DFT results

FeNi4 (I4/m) by MEAM (force field) → incompressibility 181 GPa
AuZn3 (I4/mmm) by PET-OMat-S (machine-learned potential) → incompressibility 93 GPa
AuPd2Zn (P4/mmm) by GGA-PBEsol → incompressibility 174 GPa
Fe3NiPd4 (I4/mmm) by MACE-MPA-0 (machine-learned potential) → incompressibility 172 GPa
KSbSTe (P21/m) by MACE-MPA-0 (machine-learned potential) → incompressibility 18 GPa
Ir2LaYZn (Pmmm), m/n superlattice, m = 1, n = 1 by SevenNet-0 (machine-learned potential) → incompressibility 106 GPa
SnS2 (I-42d) by MACE-MPA-0 (machine-learned potential) → incompressibility 11 GPa [experiment: SnS2 (P-3m1): bulk modulus 27.9 GPa]
CsCl-type AlPd by r²SCAN → incompressibility 171 GPa
Pd2B (Pnnm) by HSE → incompressibility 186 GPa
As2Au2BaSr (P-3m1), m/n superlattice, m = 1, n = 1 by GGA-PBEsol → incompressibility 62 GPa
MoCo3Pt4 (I4/mmm) by PET-OMat-S (machine-learned potential) → incompressibility 187 GPa
Mg2SnSiN4 (Cm), 1 + 1 superlattice by PET-OMAD-S+D3(BJ) (machine-learned potential) → incompressibility 149 GPa
GeTiZr (P4/nmm) by PET-OMAD-S (machine-learned potential) → incompressibility 118 GPa
Li2O2Sr (I41/amd) by rigid-ion Morse (force field) → incompressibility 61 GPa
AgAlCuFeS4 (I-4), m/n superlattice, m = 1, n = 1 by SevenNet-l3i5 (machine-learned potential) (remark: not the ground state) → incompressibility 64 GPa
AsBaCu (Cmcm) by PET-MAD-S 1.6 (machine-learned potential) → incompressibility 42 GPa